We ran r²SCAN on NbGa2 intermetallic [I41/amd] and found that its real relative permittivity (n² − k²) at 633 nm is -0.48 and its imaginary dielectric function ε2(633 nm) is 22.
When La3Pt2 [R-3m] is calculated with r2SCAN+rVV10, the absorptive part of the interband relative permittivity at 3 eV is 3.3 and the absorptive part of the interband relative permittivity at 5 eV is 5.9.
We ran r²SCAN on Na3 O3 S1 V1 [R3c] and found that its valence-band separation Ev1 − Ev2 is 0.00 eV.
We ran r2SCAN+rVV10 shifted to the HSE06 gap on Cl4 I1 Na1 [C2/c] and found that its photon energy at which the direct absorption coefficient reaches 1 μm⁻¹ is 3.53 eV, its theoretical absorption threshold measured from the band-gap energy is 0.15 eV, its photon energy at which the direct absorption coefficient reaches 10 μm⁻¹ is 4.29 eV, its 589 nm absorption coefficient due to k-conserving transitions is 0.00 per μm and its theoretical maximum power conversion efficiency of a 0.5 μm thick solar cell from direct absorption is 1.2 %.
We ran r2SCAN+rVV10 on La6IrCl11 (lanthanum iridium chloride) [C2/m] and found that its effective mass of electrons is 6.10 mₑ.
When AgPtF5 (silver platinum fluoride) [C2/c] is calculated with r2SCAN+SOC, the valence-band spin splitting is 0.00 meV, the VB spin-splitting coefficient α is 0.00 eV Å, the spin splitting of the conduction band is 0.00 meV and the spin-splitting coefficient α for conduction electrons is 0.00 eV Å.
When FePt6Au intermetallic [P4/mmm] is calculated with r²SCAN, the nearest-neighbour Fe–Pt distance is 2.71 Å, the nearest-neighbour spacing d(Pt–Pt) is 2.71 Å and the nearest-neighbour Pt–Au distance is 2.78 Å.
When BaUTaO6 (barium uranium tantalum oxide) [P-31c] is calculated with r2SCAN+U, the local magnetic moment on U is 0.90 Bohr magnetons.
We ran r2SCAN+U on Y2MgMnO6 [C2/m] and found that its splitting between the top valence band and the next same-spin band is 0.15 eV.
When Yb6Cu23 intermetallic [Fm-3m] is calculated with r²SCAN, the 11 component of the elastic stiffness tensor in Voigt notation is 125 GPa, the 12 component of the elastic stiffness tensor in Voigt notation is 81.4 GPa and the 44 component of the elastic stiffness tensor in Voigt notation is 56.4 GPa.
We ran r²SCAN on Rb3LaF7 (rubidium lanthanum fluoride) [Cm] and found that its electric field gradient Vzz at La is 6.02 ×10²¹ V/m², its ηQ(La) is 0.20, its modulus of the lanthanum nuclear quadrupole coupling e²Qq/h is 30.0 MHz and its max. NQR freq. (La) is 6.40 MHz.
When LiFe6Ge5 (lithium iron germanide) [R-3m] is calculated with r²SCAN, the electric field gradient Vzz at Li is 0.00 ×10²¹ V/m².
When Sc2RhPdGa4 intermetallic [Amm2] is calculated with r²SCAN, the mean Bader charge on scandium atoms is 1.60 e, the mean Bader charge on rhodium atoms is -1.34 e, the mean Bader charge on palladium atoms is -1.25 e and the mean Bader charge on gallium atoms is -0.15 e.
We ran r²SCAN on PrY3V4O16 (praseodymium yttrium vanadium oxide) [C222] and found that its valence-band separation Ev1 − Ev2 is 0.02 eV.
We ran r2SCAN+rVV10 on Br2 Pd2 Se1 [I41/amd] and found that its valence-band separation Ev1 − Ev2 is 0.00 eV.
When InW3Te3 [P63/m] is calculated with r2SCAN+rVV10, the bare intraband plasma frequency ħω_p is 1.57 eV, the minimum unscreened plasma energy over polarizations is 0.40 eV, the lowest plasmon energy ħω_pl is 0.59 eV, the onset of interband transitions is 0.72 eV, the spectral width of the transmission window above the plasmon is 0.13 eV and the solar absorptance αs (opaque) is 57 %.